Calculated properties

Q: What does r2SCAN+rVV10 give for Bi/Na-substituted SrTiO₃ in the perovskite structure (1 Sr-site Bi and 1 Sr-site Na per 8 f.u.) (most stable arrangement identified, P1 cell fully relaxed at 0 GPa) (remark: not checked against measurements; functionals give different space groups)?
A: The mean bond length of Ti is 1.943 Å, the shortest bond of Ti is 1.849 Å, the effective coordination number of Ti is 5.7, the largest displacement of Ti from its ideal site is 0.16 Å and the largest displacement of O from its ideal site is 0.35 Å.

Task: estimate the HISS result for the Ta_In defect in ZB InP (spin-polarized, total moment 1 μB at charge state +1 and 2 μB at charge state 0) (remark: such values missed their lab check).
Answer: relaxation energy (charge +1, from the geometry of charge 0) 0.14 eV, Huang Rhys factor (charge +1, from the geometry of charge 0) 6.1, effective phonon energy (charge +1, along the +1/0 configuration coordinate) 22 meV, relaxation energy (charge 0, from the geometry of charge +1) 0.14 eV, Huang Rhys factor (charge 0, from the geometry of charge +1) 5.9 and effective phonon energy (charge 0, along the +1/0 configuration coordinate) 22 meV

Q: What does rev-vdW-DF2//r2SCAN+rVV10 give for Hf(NMe2)4 adsorbed on Ge(111), with one Cl on each top Ge atom (molecular adsorption, coverage 0.80 nm⁻²) (remark: not checked against measurements; the gap nearly closes, so it's sensitive to the cell and method)?
A: The adsorption energy (negative if bound) is -0.57 eV.

Task: estimate the PBE0-D3(BJ)/SMD//B3LYP-D4 result for B–O hydrolysis assisted by NH₃(aq) in borosilicate glass modeled as the BF₂–OSi(OH)₃ cluster (3 extra explicit H2O, [etchant] = 1 M, associative pathway) (remark: this method missed its lab check).
Answer: Gibbs energy of the reactant complex relative to the separated reactants (25 °C) 3.2 kJ/mol, Gibbs energy of the first intermediate relative to the separated reactants (adduct, 25 °C) -78.9 kJ/mol, Gibbs energy of the second transition state relative to the separated reactants (H transfer, 25 °C) -19.2 kJ/mol, Gibbs energy of the second intermediate relative to the separated reactants (adduct, 25 °C) -17.6 kJ/mol and Gibbs energy of the product complex relative to the separated reactants (25 °C) -72.7 kJ/mol

Task: estimate the harmonic transition-state theory on r2SCAN+rVV10//rev-vdW-DF2 result for the surface reaction CHCHCCHCO_ads → CHCHCCHC_ads + O_ads on single-crystal Ir(100) (remark: the same calculation in rev-vdW-DF2 missed its lab check on barriers).
Answer: log10 of the forward rate constant in s⁻¹ (200 °C) 1.0, log10 of the forward rate constant in s⁻¹ (300 °C) 2.9, log10 of the forward rate constant in s⁻¹ (400 °C) 4.3 and log10 of the backward rate constant in s⁻¹ (300 °C, per site at unit coverages) 4.2

Q: What does transition-state theory with Eckart tunneling on PW6B95-D3(BJ)//ωB97X-D3(BJ) give for the reaction of MoCl₄ with CH₃CH₂OH to form Mo(CH₃CH₂O)Cl₃ and HCl in the gas phase (remark: the same calculation in ωB97M-V missed its lab check on rates; overstated, as the saddle lies below the reactants)?
A: The log10 of the rate constant in cm³ molecule⁻¹ s⁻¹ (100 °C, high-pressure limit) is -14.6, the log10 of the rate constant in cm³ molecule⁻¹ s⁻¹ (200 °C, high-pressure limit) is -14.5, the log10 of the rate constant in cm³ molecule⁻¹ s⁻¹ (300 °C, high-pressure limit) is -14.4 and the log10 of the rate constant in cm³ molecule⁻¹ s⁻¹ (400 °C, high-pressure limit) is -14.3.

Task: estimate the RPBE on r2SCAN geometries result for the Ge_N defect in Ta₂N [P3̄1m] (most stable of the symmetry-inequivalent sites) (remark: not checked against measurements).
Answer: solution energy (against bulk Ge and N2) 5.47 eV

Task: estimate the G0W0@ωB97X-D3(BJ)//ωB97X-D3(BJ) result for gaseous Li(OAc) (name: (acetato)lithium).
Answer: binding energy of occupied level 1 (counted from the highest, with levels of like energy grouped) 10.2 eV